We ran DFT (r2SCAN) on Y2Ru3Si3 (space group P4/nmm) and found that its shear modulus is 76 GPa and its Young's modulus is 191 GPa.
We ran hybrid DFT (HSE06) on Ag3AuSiO4 (space group P-1) and found that its computed least direct gap is 2.22 eV and its computed band gap with spin-orbit coupling is 1.84 eV.
When the (11$\bar{2}$0) surface of trigonal Fe$_2$Co intermetallic (space group P$\bar{3}$m1) is calculated with RPBE, the adsorption energy of H by RPBE is -0.47 eV, the adsorption energy of N by RPBE is -0.63 eV and the adsorption energy of H less that of N by RPBE is 0.16 eV.
When orthorhombic RbAu(OH)$_4$ (space group I222) is calculated with hybrid DFT (HSE06), the computed band gap is 4.51 eV.
When tetragonal Y$_4$Te$_4$I (space group I4/m) (face: (0 0 1)) is calculated with DFT (r2SCAN), the share of the equilibrium shape on {001} is 32 %.
We ran DFT (r2SCAN) on orthorhombic Pt$_2$B (platinum boride) (space group Pnnm) and found that its energy of formation is -0.28 eV/atom.
We ran DFT (r2SCAN) on monoclinic Cu$_7$GaAl$_6$O$_{14}$ (copper gallium aluminum oxide) (space group C2/m) and found that its density is 5.32 g/cm³, its energy above competing phases is 3 meV/atom and its cohesive energy is 5.44 eV/atom.
We ran DFT (r2SCAN) on the (013) surface of ZrFeCo (space group Imma) and found that its surface energy is 2.31 J/m2.